Simulation summary

compound, symmetry, case, functional, result
AlIn3N2Sb2, Pmm2, -1.6% uniaxial strain along [010], PET-MAD-S 1.6 (machine-learned potential), mean atomic volume 22.0 Å³ per atom
HfSSe, P21/m, +1.6% uniaxial strain along [001], PBE+D3(BJ), longest Hf bond length in the first coordination shell 2.674 Å; average Poisson strain -0.285 %